Calculated properties

| formula | system | theory | remark | result |
|---|---|---|---|---|
| subsurface interstitial H under the Ru(10-10) surface | 1.4 H atoms/nm², most stable site up to 2.15 Å deep | rev-vdW-DF2 | - | wavenumber ν̃ of the lowest of three localised hydrogen vibrations in a static lattice 827 cm^-1; H local vibrational mode (LVM) frequency, middle of three, host frozen 940 cm^-1; highest of the three vibrational frequencies of H (host atoms fixed) 1021 cm^-1 |
| bare AlN(10-10) surface | reaction Ga (adatom) + Al (top layer) → Ga (top layer) + Al (adatom) (incorporation of an adatom), in-plane supercell area 1.23 nm² | ωB97M-V//r2SCAN+rVV10 | not checked against measurements | incorporation energy (negative if favorable) 1.56 eV |